Computed values

## gaseous CoI3
ωB97M(2)//PBE0-D3(BJ) results
remark: a ground state's spin is unsure; the program warned about an electronic state
energy of the quintet relative to the triplet: -41.1 kJ/mol

## gaseous Ta(NMe2)
PBE0-D3(BJ) results
energy of the quintet relative to the triplet: 12.9 kJ/mol
energy of the broken-symmetry singlet relative to the triplet: 30.2 kJ/mol